DFT results

Compound; Symmetry; Case; Functional; Remark; Result
α-quartz SiO2; -; Zr–F defect pair (Zr_Si–F_i), charge -1, atom: O with 1 Si at 1.58 Å and 1 Zr at 1.99 Å, 2.0 Å from the defect; r2SCAN meta-GGA; -; "ground-state Bader charge of O -1.46 e; change in O Bader charge relative to the perfect crystal 0.16 e"
Co; P63/mmc; cleavage through a sheet of Se on Co sites in the (0001) plane, 4.78 Se per nm² or 1 per 4 primitive cells of the plane, neutral cell, cut between atomic planes 1.98 Å apart, with Se in the crystal before cleaving; DFT (PBEsol); -; "QTAIM atomic charge q(Se) -0.36 e; shortest Se-Co interatomic distance 2.457 angstrom; magnetic moment on the Se atom 0.01 Bohr magnetons; expansion perpendicular to the sheet 0.10 angstrom"
Ruddlesden-Popper-type Sr3Ti2O7; -; (001) film at +3% biaxial strain, space group Cmc21, the ideal Ruddlesden-Popper cell's axes a ≤ b, single domain at 0 K and fixed strain; r2SCAN+rVV10 with PBEsol's Born charges and ε∞; "this method missed its lab check; the cell is polar, so this may be a frozen ferroelectric's response"; "minimum principal static relative permittivity 21.5; second-largest principal static dielectric constant 44.6; static dielectric constant κ along the highest-permittivity principal axis 80.0"
amorphous In-Ga-Zn oxide (In:Ga:Zn = 1:3:6); -; "O atom (bonded to 1 In, 1 Ga and 2 Zn; 2.61 Å from the defect) at an O vacancy holding two H (charge +2; as one H on metal and a hydroxyl; the missing O was bonded to 1 Ga and 3 Zn; nearest metals Ga at 1.8 Å, Zn at 2.1 Å, Zn at 2.3 Å, Zn at 2.8 Å and Zn at 3.3 Å)"; r2SCAN meta-GGA; "such values missed their lab check; a learned potential made the glass; the structure isn't a minimum in HSE06; the sign means little, as η is near 1"; "C_Q(¹⁷O) -2.74 MHz; asymmetry parameter η of the electric field gradient tensor 0.94"
polar Pca2₁ phase of ZrO2 with 3.12 cat.% Sr and compensating vacancies on 1.56% of O sites; -; film orientation (001), biaxial strain -3%, alloy model: one Zr31SrO63 SQS, domain state: single, tensor axes: 1 = long axis, 3 = P direction from the fluorite reference; r2SCAN+rVV10; "not checked against measurements; functionals disagree widely"; piezoelectric coefficient e33 -0.75 C m⁻²
hydroxylated m-ZrO2(-111), bridging OH coverage 4.5 nm⁻²; -; reaction RuCpEt(CO)2 → Ru(C5H5)Et(CO)* + CO (RuCpEt(CO)2 = dicarbonyl(cyclopentadienyl)(ethyl)ruthenium), 1.33 nm² slab cell, gas phase at 10 Pa; transition-state theory on HSE06-D3(BJ)//r2SCAN+rVV10; "r2SCAN+rVV10 missed its lab check on sticking probabilities; with estimated vibrations"; "log10 of the site-normalised net rate (s⁻¹) at 150 °C, parallel reactions not considered -12.9; log10 of the site-normalised net rate (s⁻¹) at 250 °C, parallel reactions not considered -10.7; log10 of the site-normalised net rate (s⁻¹) at 350 °C, parallel reactions not considered -9.1; log10 of the site-normalised net rate (s⁻¹) at 450 °C, parallel reactions not considered -8.0"
bare TiN(100); -; "reaction [CHO2]* + MoCl5 → Cl* + [CHO2]MoCl4* at a full inhibitor layer of HCOOH (bound by HCOOH → CHO2* + ½ H2; 5.6 per nm²), 1.78 nm² cell"; rev-vdW-DF2//r2SCAN+rVV10; "not checked against measurements; from a constrained structure, not a true saddle"; ΔETS (vs. separated reactants) 0.04 eV
solution-phase equilibrium [Zn(OH)(H2O)5]⁺ ⇄ [Zn(OH)2(H2O)3] + H⁺ + H2O (solvent: water); -; -; PBE0-D3(BJ)/SMD//B3LYP-D4 with no outer waters and a literature proton hydration energy; "the same calculation in ωB97M-V/SMD missed its lab check; the method's mean absolute error on like measurements is 4.1 log units"; acid dissociation constant (pKa) at 25 °C 9.3
amorphous InGaZnO4 of low density (4.75 g/cm³); -; mean spectrum of 8 random O atoms, defect-free, quenched sample 2, 1 eV broadening, energy scale calibrated to ZnO's measured peak; LAK with a full core hole on r2SCAN geometries; "such values missed their lab check; a learned potential made the glass"; "O K-edge absorption threshold (taken at a cross-section of 0.25 Mb) 531.82 eV; centroid energy of the O K-edge absorption spectrum between 528 and 548 eV 538.39 eV; photon energy at the only peak of the oxygen K-edge X-ray absorption spectrum 534.8 eV"
CH3CH(CH2)CH3 ligand loss from Al(CH3CH(CH2)CH3)F* to give AlF* and CH3CH(CH2)CH3* on the Al-terminated (100) surface of RuAl; -; -; r2SCAN+rVV10//rev-vdW-DF2; this method puts whole depositions too far uphill; ΔEr (each adsorbed species calculated separately) 0.72 eV
gas-phase ion-pair formation e⁻ + SiCl2(NEt2) → SiCl2⁻ + NEt2⁺ (rearranged) + e⁻; -; -; r2SCAN-D4//ωB97X-D3(BJ); not checked against measurements; reaction threshold energy from thermochemistry at 0 K 6.22 eV
gaseous 4-MeC6H4NH2; -; name: 4-methylaniline; r2SCAN-D4//ωB97X-D3(BJ); -; first adiabatic ionization energy 7.15 eV
bare Si(100), with buckled dimers (p(2×2)); -; N atom (bonded to O and N, and to Si of the surface) of intact adsorbed N2O, coverage 0.85 per nm²; r2SCAN+rVV10; at best metastable, as a reacted form is lower; "r(N-O) 1.22 angstrom; N–N bond length 1.30 angstrom; nitrogen–silicon bond distance to the surface 1.94 angstrom; vertical offset Δz from the highest non-H atom of the pre-adsorption surface 1.3 angstrom"
aqueous conversion of [Cu(H2NSO3)(H2O)3] (tetrahedral, singlet, ligand bound by 1 amide N) to [Cu(H2NSO3)(H2O)2] (T-shaped, singlet, ligand bound by 1 amide N); -; "balanced by liquid water; ligand, in any protonation state: sulfamate"; ωB97M-V/SMD//B3LYP-D4 with 12 explicit outer waters and a learned potential's vibrations; "not checked against measurements; unsure by about 10 kJ/mol"; standard Gibbs energy change (ΔG°, 25 °C) 5.0 kJ/mol
(10-10) surface of AlN with one NH2 group bonded to each outermost aluminum and one hydrogen atom to each outermost nitrogen; -; band of the antisymmetric N-H stretch of NH2 bonded to Al (one mode per cell) at the reacting site after the step N-H* + Hf(NEtMe)4 → N-Hf(NEtMe)3* + HNEtMe, 0.9 nm² per periodic cell; rev-vdW-DF2; "not checked against measurements; the product may have lower forms"; IR intensity per cell with the field normal to the surface 0.5 km/mol
single K atom on free-standing monolayer 1H-WS2 with a single W vacancy; -; -; HSE06+rVV10 on r2SCAN+rVV10 geometries; not checked against measurements; through-sheet diffusion barrier from where the atom lands 2.76 eV
hydroxylated α-Al2O3(0001) (15.3 bridging OH/nm²); -; "O atom (in C10H14IrO4; bonded to C and Ir; O-C 1.29 Å, O-Ir 2.05 Å) of the adsorbed product of the step O-H* + Ir(acac)3 → O-Ir(acac)2* + Hacac, 0.73 nm⁻² coverage"; PBEsol ΔSCF on r2SCAN+rVV10 geometries; "not checked against measurements; the product may have lower forms"; core-level O 1s binding-energy shift (relative to O bonded to C and Ir in gaseous Ir(acac)3) -1.16 eV
gas-phase reaction GaH2(vinyl) → GaH + C2H4; -; -; ωB97M(2)//PBE0-D3(BJ); not checked against measurements; single-step barrier height in enthalpy at 298 K 264.5 kJ/mol
two-atom system of uncharged H and Ir in free space; -; lowest-energy state found, ratio of the interatomic potential to the unscreened nuclear repulsion; scalar-relativistic r2SCAN; "not checked against measurements; lacks spin-orbit coupling, which matters here"; "ratio of the interatomic potential to the unscreened nuclear Coulomb repulsion at 0.45 Å 0.0731; ratio of the interatomic potential to the unscreened nuclear Coulomb repulsion at 0.5 Å 0.0592; ratio of the interatomic potential to the unscreened nuclear Coulomb repulsion at 0.6 Å 0.0386; ratio of the interatomic potential to the unscreened nuclear Coulomb repulsion at 0.7 Å 0.0250; ratio of the interatomic potential to the unscreened nuclear Coulomb repulsion at 0.8 Å 0.0156; ratio of the interatomic potential to the unscreened nuclear Coulomb repulsion at 0.9 Å 0.00908"
freestanding Hf0.5Zr0.5O2 membrane with (001) faces and 6 cation layers, derived from the monoclinic P21/c polymorph; -; alternating Hf/Zr layers, 1 × (3 O → 2 N) substitution per face per 27 Å² cell; r2SCAN+rVV10; not checked against measurements; "specific surface energy (mean of both faces, relative to the crystal and free NH3 and H2O at 0 K) 5.35 J m-2; relative energy ΔE with the bulk m-phase (P21/c) and isolated NH3 and H2O at 0 K as reference states 1481.6 meV per cation; total energy of the corresponding bulk phase relative to the bulk m-phase (P21/c) 0.4 meV per cation; formation energy from the clean slab per 2 N substituted for 3 O (NH3 consumed, H2O released, negative if exothermic) 5.692 eV; absolute electrostatic potential energy difference between the vacuum regions on either side of the slab 0.07 eV; IE shift vs. bare film (from bulk Ev, avg. of both faces) 0.31 eV"
Co(CH3CH(CH3)NCHCNCH(CH3)CH3)(iPr-dad) adsorbed on Co/Si-terminated CoSi(100); -; iPr-dad: 1,4-diisopropyl-1,4-diazabutadiene; RPBE//rev-vdW-DF2; the same calculation in rev-vdW-DF2 missed its lab check; energy of formation from Co(s), CH4(g), NH3(g) and H2(g) 19.09 eV
amorphous multicomponent oxide with In, Ga and Zn cations in a mole ratio of 3:2:1; -; "In atom (with a share of the trapped electrons; neighbours O at 2.13, 2.23, 2.26 and 2.34 Å; nearest metal In at 2.85 Å; 2.78 Å from the defect) at interstitial H (charge -1; as a hydroxyl; nearest metals Zn at 2.6 Å, Ga at 2.6 Å, In at 2.8 Å, Ga at 2.9 Å and Zn at 3.3 Å)"; HSE06 ΔSCF on r2SCAN geometries; "not checked against measurements; a learned potential made the glass; metals trap two of the electrons, and in HSE06 such forms are almost never as stable as charge +1; includes a lasting rearrangement of the glass; without the cell's charged background, about 0.2 eV higher per unit of positive charge"; In 3d core-level shift (CLS) from the mean In binding energy in the pristine film -0.47 eV
interstitial O in amorphous In-Zn oxide (In:Zn = 1:5); -; charge -2, as an oxide ion, with O bonded to Zn at 1.92 Å, Zn at 1.93 Å, In at 2.12 Å, Zn at 2.32 Å; r2SCAN meta-GGA; a learned potential made the glass; "wavenumber of the highest harmonic normal mode of the defect in a frozen host 594 1/cm; QTAIM charge of that O atom -1.29 e"
substitutional Ti atom in the top layer of Nb(110); -; -; r2SCAN+rVV10 on rescaled rev-vdW-DF2 geometries; the same calculation in rev-vdW-DF2 missed its lab check on pure metals; "ΔE_sub (Ti from Ti(s), Nb to Nb(s)) -0.06 eV; E_seg (vs. equivalent site 4.6 Å deep, negative when this site is preferred) -0.13 eV"
rutile TiO2 codoped with 2 Sb_Ti and 2 N_O per 8 f.u.; -; most stable of the configurations tested, unstressed, monoclinic Cm, axes as in ideal rutile with a ≤ b; DFT (PBEsol); not checked against measurements; "lattice constant a 4.636 angstrom; b lattice parameter 4.636 angstrom; unit cell parameter c 3.015 angstrom; unit-cell volume per formula unit (V/Z) 32.40 Å³; largest departure of a unit-cell angle from 90° 0.3 °"
O(2×2)/Ru(0001) surface with hcp-site O at 1/4 ML coverage; -; O atom (bonded to C) of intact adsorbed CO2, 0.99 nm⁻² coverage; r2SCAN on r2SCAN+rVV10 geometries; -; "ground-state Bader charge of O -1.09 e; Bader charge on core-ionised O, counting the hole's positive charge -0.68 e; adsorbate Bader electron gain in the core-hole state (overstates charge transfer) 0.56"
clean tungsten (110) surface; -; "reaction MoF6 → MoF5* + F* at a full inhibitor layer of butanethiol (bound by BuSH → C4H9* + S* + ½ H2; 2.7 per nm²), less one molecule per cell,, in-plane cell area 1.48 nm²"; r2SCAN+rVV10; not checked against measurements; ΔE_rxn (separated reactants → adsorbed products) -4.21 eV
polar orthorhombic Hf0.5Zr0.5O2 (space group 29) with a cation-site Ce fraction of 6.25%; -; (111) thin film, in-plane biaxial strain +1%, one Hf15Zr15Ce2O64 quasirandom supercell, homogeneous ferroelectric switching along the polar/spacer layer-exchange path; r2SCAN+rVV10; not checked against measurements; "energy difference between the reversed and initial states at fixed dopant positions 0.0 meV per formula unit; Ps along c (ΔP/2) 49.2 μC/cm²; out-of-plane spontaneous polarization 28.3 μC/cm²"
amorphous multicomponent oxide with In, Ga and Zn cations in a mole ratio of 2:1:2; -; "O atom (bonded to 2 In and 1 Ga; to 2 In, 1 Ga and 1 Zn without the defect; 3.05 Å from the defect) at interstitial H (charge -1; as a hydroxyl; nearest metals Zn at 2.5 Å, In at 2.6 Å, Ga at 2.6 Å, Zn at 2.6 Å and Zn at 2.7 Å)"; r2SCAN meta-GGA; "such values missed their lab check; a learned potential made the glass; it may ionize in a larger cell; metals trap two of the electrons, and in HSE06 such forms are almost never as stable as charge +1"; "C_Q(¹⁷O) 4.46 MHz; asymmetry parameter η of the electric field gradient tensor 0.60"
Si–O bond cleavage in SiH(OSiH3)2–OSiH3 (HSQ cluster model) by H3PO4 in aqueous solution; -; microsolvated by 3 extra waters, 1 mol/L etchant, associative route; LC-ωPBE-D3(BJ)/SMD//B3LYP-D4; this method missed its lab check; "maximum Gibbs energy rise from the reactants or any minimum to a later transition state at 25 °C 77.6 kJ/mol; log10 of the reaction rate per bond in 1/s from the Eyring equation at 25 °C with 1 M etchant -0.8"
cubic Al3Sc; Pm-3m; Sc-site Ta; optB86b-vdW on r2SCAN geometries; not checked against measurements; solution energy of Ta relative to bulk Ta and bulk Sc 1.21 eV
gas-phase dissociative ionization e⁻ + SeMe → Se⁺ + CH3 + 2 e⁻; -; -; ωB97M-V//ωB97X-D3(BJ); not checked against measurements; reaction threshold energy from thermochemistry at 0 K 12.41 eV